First-principles data

With HSE12s, we obtain for AlCuNSr (P4/nmm, #129) a volume of 17.4 Å³ per atom.

With DFT-HSE06, we obtain for ThPbS3 (P21/m) a mean distance from Pb to its 6 nearest neighbours of 2.969 Å.

Calculations on a 2D form of GaNi₃Te₂ (bilayer, 0° twist, Te atop Te) with DFT (LDA) yield a density of states within about 0.2 eV of the Fermi level of 0.622 states/eV per atom and a binding energy of the two layers of 0.199 J/m².

With optB88-vdW, we obtain for Ni₂TiZr (Pm, #6) (3:3 superlattice) (remark: doubtful: it includes the strain energy of another functional's geometry) an energy of formation of -0.44 eV per atom.